First-principles data

Q: What does PBE0-D3(BJ)//ωB97X-D3(BJ) give for the gas-phase dissociative ionization e⁻ + SiH3(Me-amd) → SiH2(Me-amd)⁺ + H + 2 e⁻ (Me-amd: N,N'-dimethylacetamidinato) (remark: not checked against measurements)?
A: The reaction threshold energy from thermochemistry at 0 K is 8.09 eV.

Q: What does r²SCAN give for fluorine incorporated in place of oxygen in an amorphous InGaZnO4 network quenched at 3 kelvin per picosecond (charge +1, as a fluoride ion, with F bonded to Zn at 2.01 Å, Zn at 2.11 Å, In at 2.38 Å) (remark: a learned potential made the glass)?
A: The highest defect-mode frequency in the harmonic, fixed-host approximation is 347 cm-1 and the Bader effective charge of that F is -0.80 e.